First-principles data

Calculations on the (100) monoclinic intermetallic W₅Mo surface in #12 (18.9 Å film) with r²SCAN yield a mean distance to the nearest neighbour of 2.701 Å, a distance between the film's outermost nuclei of 17.18 Å and a shortest distance between two atoms of 2.592 Å.
Calculations on a film, in (110) orientation, of intermetallic Pt₃Cu (about 10 Å thick ({100} on the underlying cubic axes), with Ti for the outermost Pt) with PBEsol yield a net moment of 0.4 μB/atom.
With r2SCAN+D3(BJ), we obtain for the (100) tetragonal intermetallic ScRhPtSn surface in #119 (4.2 Å film) a work function of 3.6 eV.
Calculations on the (100) tetragonal strontium magnesium platinum germanide SrMg₂PtGe surface in #107 (8.8 Å film) with r²SCAN yield a density of states within about 0.2 eV of the Fermi level of 0.469 states/eV per atom.
With SOGGA, we obtain for the (110) surface of Ir5Co4 in I4/mmm (11.0 Å film) (remark: not the ground state) a density of states within about 0.2 eV of the Fermi level of 1.697 states/eV per atom, a spin polarisation near the Fermi level of -17.87 % and a largest spin moment on one atom of 1.675 μB.
Calculations on monoclinic calcium thallium bromide CaTl₂Br₄ in #12 with GAM (remark: doubtful: it includes the strain energy of another functional's geometry) yield an energy of formation of -1.4 eV/atom.
Calculations on an O_N center (4-fold site) in rhombohedral NaN₃ (1 in 39) with r2SCAN+D3(BJ)-ATM yield a net spin moment of the cell of 1 μB and a largest spin moment on one atom of 0.282 μB.
With r2SCAN+SOC, we obtain for Bi substituting for Ge in Ni2Ge in P63/mmc (1 in 12) a density of states within about 0.4 eV of the Fermi level of 0.569 states/eV per atom.